{"formula": "USbS", "sg": "No. 129", "experimental value": "a = 3.937, c = 8.53 Å (ZrSiS type)", "xc": "PBEsol", "lattice parameter a [Å]": 3.997, "c [Å]": 8.225, "volumetric mass density [g/cm^3]": 9.902, "nearest-neighbor distance averaged over all atoms [Å]": 2.732}
{"formula": "Ge5Si2", "sg": "No. 160", "case": "under 1.5 GPa pressure", "xc": "r2SCAN", "lattice parameter a [Å]": 3.936, "c [Å]": 67.45, "volumetric mass density [g/cm^3]": 4.616, "nearest-neighbor distance averaged over all atoms [Å]": 2.398, "shortest Ge nearest-neighbour distance [Å]": 2.382, "distance from germanium to the furthest atom in its first coordination sphere [Å]": 2.443}
{"formula": "Hf2ZrTiSe8", "sg": "No. 3", "xc": "r2SCAN+D3(BJ)", "lattice parameter a [Å]": 6.144, "b [Å]": 7.423, "c [Å]": 6.422, "volumetric mass density [g/cm^3]": 6.394, "nearest-neighbor distance averaged over all atoms [Å]": 2.613, "β (conventional cell) [degrees]": 90.08}
{"formula": "Ta3WAl12", "sg": "No. 71", "case": "ε_biax = +2% in the (001) plane", "xc": "r2SCAN", "lattice parameter a [Å]": 5.514, "b [Å]": 8.604, "c [Å]": 10.75, "volumetric mass density [g/cm^3]": 6.839, "nearest-neighbor distance averaged over all atoms [Å]": 2.684, "shortest Al nearest-neighbour distance [Å]": 2.665}
{"formula": "SiO2 (silicon dioxide)", "sg": "No. 180", "case": "[0001] axis strained uniaxially by -2.4%", "experimental value": "unstrained SiO2 (β-quartz, P6222): a = 4.999, c = 5.459 Å, density = 2.53 g/cm³ (high-temperature phase)", "xc": "HSE06", "lattice parameter a [Å]": 5.113, "c [Å]": 5.409, "volumetric mass density [g/cm^3]": 2.444, "nearest-neighbor distance averaged over all atoms [Å]": 1.606, "shortest Si nearest-neighbour distance [Å]": 1.606, "distance from silicon to the furthest atom in its first coordination sphere [Å]": 1.606}
{"formula": "YLu2Sc3Pd6", "sg": "No. 71", "case": "[001] axis strained uniaxially by +1%", "xc": "r2SCAN", "lattice parameter a [Å]": 4.751, "b [Å]": 6.721, "c [Å]": 14.46, "volumetric mass density [g/cm^3]": 8.716, "nearest-neighbor distance averaged over all atoms [Å]": 2.892, "shortest Y nearest-neighbour distance [Å]": 2.943}
{"formula": "C16H4Br4N4", "sg": "No. 2", "case": "ε_biax = +3.6% in the (100) plane", "xc": "HSE06+D3", "lattice parameter a [Å]": 5.861, "b [Å]": 6.301, "c [Å]": 11.77, "volumetric mass density [g/cm^3]": 2.288, "nearest-neighbor distance averaged over all atoms [Å]": 1.339, "shortest Br nearest-neighbour distance [Å]": 1.873}
{"formula": "GaAl4BP6", "sg": "No. 8", "case": "[010] axis strained uniaxially by +1%", "xc": "r2SCAN", "lattice parameter a [Å]": 19.54, "b [Å]": 3.775, "c [Å]": 6.179, "volumetric mass density [g/cm^3]": 2.727, "nearest-neighbor distance averaged over all atoms [Å]": 2.240, "shortest P nearest-neighbour distance [Å]": 1.992}
{"formula": "PdPtBi2O8", "sg": "P2/m", "xc": "PBEsol", "lattice parameter a [Å]": 4.765, "b [Å]": 6.669, "c [Å]": 4.844, "volumetric mass density [g/cm^3]": 9.143, "nearest-neighbor distance averaged over all atoms [Å]": 2.027, "β (conventional cell) [degrees]": 90.63}
{"formula": "NaLa2TaO6", "sg": "P21/c", "case": "+2.4% biaxial strain in the (100) plane", "xc": "r2SCAN", "lattice parameter a [Å]": 5.646, "b [Å]": 6.114, "c [Å]": 10.12, "volumetric mass density [g/cm^3]": 6.710, "nearest-neighbor distance averaged over all atoms [Å]": 2.115, "shortest La nearest-neighbour distance [Å]": 2.380}
{"formula": "WCrNi6", "sg": "No. 25", "case": "[010] axis strained uniaxially by +2%", "xc": "PBEsol", "lattice parameter a [Å]": 4.091, "b [Å]": 5.046, "c [Å]": 4.319, "volumetric mass density [g/cm^3]": 10.95, "nearest-neighbor distance averaged over all atoms [Å]": 2.470, "shortest Cr nearest-neighbour distance [Å]": 2.466}
{"formula": "GaAl4AsSb4", "sg": "Imm2", "xc": "r2SCAN", "lattice parameter a [Å]": 4.305, "b [Å]": 21.51, "c [Å]": 6.062, "volumetric mass density [g/cm^3]": 4.376, "nearest-neighbor distance averaged over all atoms [Å]": 2.590, "shortest Al nearest-neighbour distance [Å]": 2.471}